First-principles data

Task: estimate the r2SCAN+SOC result for RuAgZnSn [F4̄3m] (lattice parameters set to RuRhZnSn values).
Answer: DOS within ~0.2 eV of E_F 0.486 states/eV per atom and mean magnitude of the group velocity on the Fermi surface 6.435 10⁵ m/s

Q: What does DFT (r2SCAN) give for Cu₃Ag [I4/mmm] (remark: without LO-TO splitting)?
A: The highest optical phonon frequency at Γ is 224 cm⁻¹.

Task: estimate the DFT (r2SCAN) result for Sc₂HfInC [P4/mmm] (+1% strain applied along the [110] axis).
Answer: length of lattice vector a 4.541 Å, lattice constant c 4.506 Å, calculated density 7.065 g/cm3, average nearest-neighbor distance ⟨d_NN⟩ 2.448 Å, minimum first-shell distance around In 3.191 Å and d_max from In to its first coordination shell 3.230 Å

Q: What does DFT (PBEsol) give for Hf₂RhNi [P4/mmm]?
A: The DOS within ~0.2 eV of E_F is 0.961 states/eV per atom.